DFT results

When the aqueous cleavage of the Si-O bond of Si-OH at a corner of the cage Si4O6, whose other corners bear H (a cluster model of SiO2) by HF (3 further explicit waters, etchant at 1 mol/L, associative path) is calculated with ωB97M-V/C-PCM//B3LYP-D4 (remark: this method missed its lab check; the change with temperature is unreliable), the per-bond log10 TST rate (rate in s⁻¹) for 1 M etchant at T = 80 °C is 3.8.
When the aqueous oxidation of the Si-H bond of Si-H on the dimer of a nine-atom cage cut from Si(100) and capped with H (a cluster model of silicon) by H2O2 with HF (3 further explicit waters, etchant at 1 mol/L, its parts already together, one-step oxidation) is calculated with PBE0-D3(BJ)/SMD//B3LYP-D4 (remark: this method missed its lab check; the change with temperature is unreliable), the common logarithm of the transition-state theory (TST) rate per bond per second with 1 molar pre-associated etchant at 80 °C is -7.1.